Task: estimate the r2SCAN+rVV10 result for Sn6AsSe3S2 (space group C2/m) (remark: metallic, and in good metals electrons carry most of the heat).
Answer: bulk over shear modulus 2.19, longitudinal sound speed 3.95 km/s, transverse sound speed 2.10 km/s, mean sound speed 2.35 km/s, Debye temperature 239 K and minimum lattice thermal conductivity 0.53 W/(m K)

Task: estimate the r2SCAN result for ScO (space group Fm-3m).
Answer: mean Bader basin volume (Sc) 9.7 Å³ and mean Bader basin volume (O) 12.3 Å³

Task: estimate the r2SCAN result for Y₂NpN₄ (space group Pbam).
Answer: electrons per atom (filled shells, Y 4d) 1.5, band centre from the valence band top (filled shells, Y 4d) -2.68 eV, electrons per atom (filled shells, Np 6d) 1.9, band centre from the valence band top (filled shells, Np 6d) -3.30 eV, electrons per atom (filled shells, Np 5f) 3.8 and band centre from the valence band top (filled shells, Np 5f) -1.30 eV

Q: What does r2SCAN give for La₃Rh₇P₂ (space group Cmmm)?
A: The plasma frequency is 3.21 eV, the rms Fermi velocity is 3.97 ×10⁵ m/s, the resistivity times mean free path is 20.1 ×10⁻¹⁶ Ω m², the lowest plasma frequency is 2.76 eV, the highest plasma frequency is 3.83 eV and the resistivity times mean free path along best axis is 14.4 ×10⁻¹⁶ Ω m².

Task: estimate the r2SCAN+rVV10 result for C₂₂H₂₂CoN₈O₆S₂ (space group P1̄).
Answer: electron density of states mass 10 m_e, effective density of conduction states at 300 K 8.5e+20 per cm³, distance to the next conduction band of its spin 0.10 eV, distance to the conduction bottom of the other spin 0.11 eV, hole density of states mass 14 m_e and effective density of valence states at 300 K 1.3e+21 per cm³

Q: What does r2SCAN + spin-orbit coupling give for Rb₃Mg₂SnCl₉ (space group P3̄m1)?
A: The valence spin splitting is 0.00 meV, the valence spin splitting coefficient α is 0.00 eV Å, the conduction spin splitting is 0.00 meV and the conduction spin splitting coefficient α is 0.00 eV Å.

Q: What does HSE06 give for ordered Rb₀.₂₅K₀.₅Na₀.₂₅Br (space group Cmcm)?
A: The calculated band gap is 5.23 eV.

Task: estimate the r2SCAN+U result for PrMnGeO5 (space group P-1).
Answer: largest spin moment within a sphere without 4f moments 3.31 μB